a Si vacancy near the interface of Si3N4 on Si(001), 5.4 Å into the Si from interface 1, at a site bonded to 4 Si / HSE06 (remark: one site in one model) / total spin moment in charge state -2 0.00 Bohr magnetons / minimum Si–Si distance across the vacancy (q = -2) 2.70 Å
O_i near the a-HfO2/a-InGa3Zn2O8 interface, depth of 0.7 Å in amorphous HfO2 from interface 1, 1 O neighbor(s) in charge state +2, 2 Hf and 2 Zn neighbor(s) in charge state -2 / HSE06 (remark: one site in one model) / total spin moment in charge state -1 1 Bohr magnetons / shortest bond distance from the O atom, to a neighbouring Zn, charge state -1 1.997 Å / intrinsic atomic orbital (IAO) partial charge of O in charge state -1 -0.73 e / largest atomic Hirshfeld spin population, on O, charge state -1 0.69 Bohr magnetons